Computed values

According to GLLB-SC, rhombohedral InGaO3 (R3c, no. 161) (+3% biaxial strain in the (11-20) plane) has an electron effective mass of 0.22 m₀.

At the r²SCAN level, delafossite InCuO2 (R-3m) (at 1.5 GPa) shows an electron effective mass of 0.50 m₀.

At the PBE+U+D3 level, rhombohedral CuLaC2O6 (R-3, no. 148) (remark: doubtful) shows an electron effective mass of 2.35 m₀.

According to r2SCAN+D3(BJ), monoclinic Lu2Si2O7 (P21/m, no. 11) has an electron effective mass of 0.45 m₀.

According to DFT-LDA, rhombohedral MgBi2HfO6 (R3, no. 146) (on the lattice of MgBi2TiO6) has an electron effective mass of 0.56 m₀.

At the PBE+D3(BJ) level, Zr2Br5Cl3 (P1) (+2.4% biaxial strain in the (010) plane, other dimensions held) (remark: doubtful) shows an electron effective mass of 2.96 m₀.

At the WC level, trigonal ordered In0.5Al0.5Sb (P3m1, no. 156) (-1.5% biaxial strain in the (0001) plane) (remark: doubtful) shows an electron effective mass of 0.04 m₀.

According to GGA-PBEsol, rhombohedral ordered ScIn0.5Ga0.5O3 (R3, no. 146) (+1.5% biaxial strain in the (0001) plane) has an electron effective mass of 0.42 m₀.

According to r²SCAN, tetragonal AlTaO4 (P-4m2, no. 115) (remark: doubtful) has an electron effective mass of 0.86 m₀.

According to GGA-PBEsol, Rb4TiPtBr12 (P-3m1) (-1.6% biaxial strain in the (0001) plane) has an electron effective mass of 0.70 m₀.

As measured, unstrained AlSb (F-43m) has an electron mass of 0.3 m_e (approximate). At the r2SCAN+SOC level, zinc-blende AlSb (+3% biaxial strain in the (111) plane) shows an electron effective mass of 0.17 m₀.

According to rev-vdW-DF2, trigonal ordered In0.5Ga0.5S (P3m1, no. 156) has an electron effective mass of 0.15 m₀.

According to DFT-LDA, monoclinic ordered ScTa0.5Nb0.5O4 (P2, no. 3) (+6.75% shear strain between [010] and [100]) has an electron effective mass of 2.08 m₀.

At the optB88-vdW+U level, tetragonal SnZnO2 (P4mm, no. 99) shows an electron effective mass of 0.51 m₀.

According to WC, monoclinic BiSbSe3 (C2, no. 5) (remark: doubtful: the gap is so narrow that the bands may be inverted) has an electron effective mass of 0.14 m₀.

According to GGA-PBE, orthorhombic Pb2ZrSnO6 (Pmm2, no. 25) (+1.5% uniaxial strain along [100], other dimensions held) has an electron effective mass of 0.37 m₀.

At the revPBE level, cubic ordered Si0.625Ge0.375 (P-43m, no. 215) (-1.2% biaxial strain in the (111) plane) shows an electron effective mass of 0.32 m₀.

According to GGA-PBE, monoclinic CaLa2TiO6 (P21/c, no. 14) has an electron effective mass of 1.75 m₀.

At the GGA-PBE level, orthorhombic Ca2ZrSnO6 (Amm2, no. 38) shows an electron effective mass of 0.41 m₀.

At the SCAN level, trigonal Rb2GeF6 shows an electron effective mass of 0.66 m₀.

According to rVV10, rhombohedral LiAsO3 (R3m, no. 160) has an electron effective mass of 0.37 m₀.

At the GGA-PBEsol level, cubic perovskite GeTiO3 (remark: doubtful) shows an electron effective mass of 0.27 m₀.

According to GGA-PBEsol, tetragonal HfWO5 (I4mm, no. 107) has an electron effective mass of 0.44 m₀.

According to GGA-PBEsol, rhombohedral perovskite BiAlO3 (-1% biaxial strain in the (0001) plane) has an electron effective mass of 0.39 m₀.

According to r²SCAN, CdZnSSe (P3m1) (-1.5% biaxial strain in the (11-20) plane) has an electron effective mass of 0.14 m₀.

At the GGA-PBE level, monoclinic Mg3Al2N4 (C2/c, no. 15) (+3% biaxial strain in the (100) plane, other dimensions held) shows an electron effective mass of 0.24 m₀.

According to TPSS, monoclinic MgSn5O6 (Pm, no. 6) (at 7.5 GPa) has an electron effective mass of 0.51 m₀.

At the rev-vdW-DF2 level, a two-dimensional (2D) nanosheet of ordered Sn0.5Ge0.5Se0.25Te0.75 (+1.6% biaxial strain in its plane) shows an electron effective mass of 0.34 m₀.

Experiment gives unstrained SiC (6H, P63mc) an electron mass of 0.61 m_e. At the GGA-PBEsol level, 6H-SiC (P63mc, no. 186) (+1% biaxial strain in the (0001) plane) shows an electron effective mass of 0.49 m₀.

According to DFT-LDA, In2Ga6TeSe7 (P3m1) (+1.8% shear strain between [1-100] and [0001]) has an electron effective mass of 0.07 m₀.

At the AM05 level, Zn2SnGeO6 (R3) shows an electron effective mass of 0.19 m₀.

According to r²SCAN, CdZn2Te3 (P63mc) has an electron effective mass of 0.11 m₀.